Calculations on MoVS4 (space group P-6m2) (biaxial ε_∥ = +3%, (0001) plane) with LDA yield an electronic DOS in a window of about ±0.2 eV centered on the Fermi energy of 0.522 states/eV per atom, a spin polarisation near the Fermi level of -17.93 % and a largest atomic spin magnetic moment of 0.243 μ_B.
Calculations on Pb3SiC2 (space group P3m1) (under an applied pressure of 3 GPa) with PBEsol yield an electronic DOS in a window of about ±0.2 eV centered on the Fermi energy of 0.355 states/eV per atom.
Calculations on rocksalt HfN with vdW-DF-cx yield an electronic DOS in a window of about ±0.2 eV centered on the Fermi energy of 0.298 states/eV per atom and a mean Fermi speed of 11.13 10⁵ m/s.
With PBE, we obtain for Sn5Ge (space group F222) ((001) plane strained biaxially by -3%, remaining dimensions unchanged) an electronic DOS in a window of about ±0.2 eV centered on the Fermi energy of 0.407 states/eV per atom.
Calculations on Mn2IrCoGe2 (space group P-6m2) (+1% biaxial strain in the (0001) plane) with PBEsol yield an electronic DOS in a window of about ±0.2 eV centered on the Fermi energy of 0.718 states/eV per atom, a spin polarisation near the Fermi level of -3.81 %, a largest atomic spin magnetic moment of 2.700 μ_B, a strain energy per atom of 3.732 meV/atom and a mean in-plane stress σ_∥ (positive = tensile) of 4.368 GPa.
Calculations on NbWO4 (space group Cmmm) (ε_[010] = -0.8%, uniaxial) with PBE yield an electronic DOS in a window of about ±0.2 eV centered on the Fermi energy of 0.483 states/eV per atom.
With PBEsol, we obtain for HfPtSi2 (space group Pmma) an electronic DOS in a window of about ±0.2 eV centered on the Fermi energy of 0.516 states/eV per atom.
Calculations on ordered W0.5Mo0.5N (space group P6_3/mmc) (+3% [1-100] uniaxial strain, lateral dimensions fixed) with PBEsol yield an electronic DOS in a window of about ±0.2 eV centered on the Fermi energy of 0.372 states/eV per atom and a uniaxial tensile stress (negative in compression) of 17.83 GPa.